Calculated properties

compound & case & functional & remark & result \\
\hline
thermal ALD of NiSi on Ni/Si-terminated NiSi(111) from NiCp2, then Si2Cl6, then H2 & doses: 10 Pa for 2 s then 100 Pa for 10 s then 100 Pa for 10 s, with 5 s purges & a mean-field microkinetic model on optB88-vdW//rev-vdW-DF2 (worse than guessing on published processes) & this model missed its lab check; the model has no sink for the precursor's carbon, so any that stays limits growth; no growth of NiSi, with solid C favoured; that may be false, as this functional puts deposition too far uphill; not yet steady & net Ni loading per cycle at T = 300 °C 0.0051 atoms/nm²; net Si loading per cycle at T = 300 °C 0.0062 atoms/nm² \\
thermal ALD of Ni2Si on Ni-terminated δ-Ni2Si(100) (axes b < a < c) from Ni(CH2CHCH2)Cp, then SiH3Cl & doses: 10 Pa for 2 s then 100 Pa for 10 s, with 5 s purges & a mean-field microkinetic model on rev-vdW-DF2 (worse than guessing on published processes) & this model missed its lab check; growth from the precursor alone may be false; the precursor already loosens a ligand as it lands; the model has no sink for the precursor's carbon, so any that stays limits growth; saturation is unsure, as dense layers rebuild the surface; no growth of Ni2Si, with solid C favoured; that may be false, as this functional puts deposition too far uphill & net Ni loading per cycle at T = 100 °C 0.00 atoms/nm²; net Si loading per cycle at T = 100 °C 0.00 atoms/nm² \\
thermal ALD of NiSi2 on Si-terminated NiSi2(111) from Ni(Me-amd)2, then SiH3CH3 & doses: 10 Pa for 2 s then 100 Pa for 10 s, with 5 s purges, Me-amd: N,N'-dimethylacetamidinate & a mean-field microkinetic model on RPBE//rev-vdW-DF2 (worse than guessing on published processes) & this model missed its lab check; growth from the precursor alone may be false; the precursor already loosens a ligand as it lands; the model has no sink for the precursor's carbon, so any that stays limits growth; saturation is unsure, as dense layers rebuild the surface; no growth of NiSi2, with solid Si3N4 favoured; that may be false, as this functional puts deposition too far uphill & net Ni loading per cycle at T = 100 °C 0.00 atoms/nm²; net Si loading per cycle at T = 100 °C 0.00 atoms/nm² \\